When ordered GaP0.6As0.4 (#119) is calculated with GFN1-xTB (tight binding), the atomic volume is 23 A^3/atom.
We ran PBEsol on CoNi2Fe3 (#156) and found that its near-Fermi-level density of states (DOS, window half-width ≈ 0.2 eV) is 0.870 states/eV per atom, its spin polarisation of the electronic states near the Fermi level is -57.72 % and its max. atomic spin moment ms is 2.612 μB.
When CaFeTaO5 (#15) is calculated with PBE+U, the formation energy from the elements is -2.9 eV atom⁻¹.
We ran PBE on Au4PbSnP4 (#38) and found that its N(EF) is 0.345 states/eV per atom.
We ran AM05 on Zn2SeTe (P3m1) (remark: without LO-TO splitting) and found that its highest-frequency Γ mode without LO–TO splitting is 211 cm⁻¹.
When wurtzite Si0.5Ge0.5 (#186) is calculated with GFN1-xTB (tight binding), the atomic volume is 23 A^3/atom.
We ran SevenNet-0 (machine-learned potential) on gamma-TiAl (P4/mmm) and found that its atomic volume is 16 A^3/atom.
When ordered NbW0.5Mo0.5S4 (#8) (-4.5% strain applied along the [001] axis) is calculated with LDA, the strain energy Es is 23.74 meV/atom and the axial stress under uniaxial loading (tensile positive) is -9.814 GPa.
When SnWS4 (#10) is calculated with r²SCAN+rVV10, the atomic volume is 21 A^3/atom.
When a sheet of SnSO4 (-1% biaxial strain in its plane) is calculated with PBEsol, the calculated band gap Eg is 4.4 eV.
We ran PBE on TiTaMo4 (#38) and found that its maximum first-shell bond length around titanium is 3.208 angstrom.
When ZrN (P63/mmc) (+3% biaxial strain in the (0001) plane, other dimensions held) is calculated with PET-OMAD-S (machine-learned potential) (remark: without LO-TO splitting), the highest-frequency Γ mode without LO–TO splitting is 606 cm⁻¹.
We ran PBEsol on ordered Hf0.5Ti0.5N (#123) (+3% equibiaxial strain in (001)) (remark: doubtful) and found that its strain energy Es is 34.30 meV/atom.
We ran PET-OMAD-S (machine-learned potential) on LuAuSn (F-43m) (+1.6% uniaxial strain along [001]) and found that its strain energy Es is 1.660 meV/atom and its axial stress under uniaxial loading (tensile positive) is 1.405 GPa.
We ran HSE06@PBE on ordered AlSb0.75P0.25 (#215) (+3% strain applied along the [111] axis) and found that its calculated direct gap Eg,dir is 1.422 eV.
When Pt2CuIn (#123) is calculated with PBEsol, the formation energy from the elements is -0.4 eV atom⁻¹.
When ZrNi6Si6 (#191) (-0.75% strain applied along the [0001] axis) is calculated with GFN1-xTB (tight binding), the atomic volume is 14 A^3/atom.
When Mg3PSb (#156) (6 GPa) is calculated with PBEsol (remark: doubtful), the ε(0) is 20.
When GeBi3SbS7 (#156) is calculated with HSE06@PBE, the calculated band gap Eg is 1.0 eV.
We ran MACE-MPA-0 (machine-learned potential) on SrPbTiSnO6 (Pmmm) and found that its atomic volume is 13 A^3/atom.
We ran LDA on a sheet of TiSnS2Se2 and found that its near-Fermi-level density of states (DOS, window half-width ≈ 0.2 eV) is 0.177 states/eV per atom.
When Cs3BrI2 (#139) (-1.5% equibiaxial strain in (001)) is calculated with PBEsol, the lattice parameter a is 5.239 angstrom, the c is 22.54 angstrom, the crystal density is 3.933 g/cm3, the average nearest-neighbor distance is 3.670 angstrom, the minimum first-shell coordination distance d_min of Br is 3.633 angstrom and the maximum first-shell bond length around bromine is 3.705 angstrom.
We ran PBEsol on NiAu (#12) and found that its magnetic moment is 0.2 μB/atom.
We ran r²SCAN on Hg3Sb2P4 (#215) and found that its crystal density is 6.691 g/cm3, its average nearest-neighbor distance is 2.689 angstrom, its lattice parameter a is 6.219 angstrom and its ⟨d⟩ from the Hg site to its 4 NNs is 2.697 angstrom.